First-principles data

* AuSi [Cmcm, no. 63]: DFT (r2SCAN) number of electrons in occupied 5d states per Au atom 9.6, EF-referenced center of mass of the occupied Au 5d partial DOS -5.59 eV, number of electrons in occupied 3p states per Si atom 2.9, EF-referenced center of mass of the occupied Si 3p partial DOS -4.45 eV
* C2H13NO12Se2U [P-1, no. 2]: r²SCAN+rVV10 C24 2.3 GPa, C25 -0.9 GPa, C26 1.4 GPa, C34 6.2 GPa, C35 1.5 GPa, C36 0.2 GPa
* Fe2VSc [P4/mmm, no. 123]: DFT (r2SCAN) L* 78, redness (a*) 1, b* 1, C* (CIELAB color) 1
* hilgardite (Ca2B5O9Cl·H2O) [Cc, no. 9]: DFT (r2SCAN) r2SCAN gap without SOC 6.09 eV
* CuPtNi [P4/nmm, no. 129]: DFT (r2SCAN) nearest-neighbour Ni–Ni distance 2.42 Å, nearest-neighbour Cu–Cu distance 2.49 Å, Ni–Pt nearest-neighbor distance 2.61 Å
* Cs3Na2Cl5 [Immm]: hybrid DFT (HSE06) calculated minimum vertical gap between the valence and conduction bands 6.24 eV, calculated SOC-corrected band gap 6.20 eV
* PaIn2Ba3O9 [P-3m1, no. 164]: hybrid DFT (HSE06) calculated Eg 0.00 eV
* CrSe3 [P2_1/c, no. 14]: r²SCAN+rVV10 average Bader volume of Cr 10.5 Å^3, average Bader volume of Se 26.1 Å^3
* InHfRu2 [P4/mmm, no. 123]: DFT (r2SCAN) reflectivity at 450 nm 46 %, reflectivity at 550 nm 45 %, reflectivity at 633 nm 44 %, reflectivity at 650 nm 44 %
* Ga3Co2Sr3 [C2/m, no. 12]: DFT (r2SCAN) nearest-neighbour Co–Co distance 2.31 Å, Co–Ga nearest-neighbor distance 2.42 Å, Sr–Co nearest-neighbor distance 2.90 Å, Sr–Ga nearest-neighbor distance 3.30 Å
* Ni(BrO4)2·6H2O [P-3, no. 147]: r²SCAN+rVV10 separation of the two highest valence bands in the VBM spin channel 0.00 eV, absolute energy difference between the majority- and minority-spin VBMs 0.13 eV
* Sc4SiC2S [P-6m2]: DFT (r2SCAN) number of electrons in occupied 3p states per S atom 4.8, EF-referenced center of mass of the occupied S 3p partial DOS -3.72 eV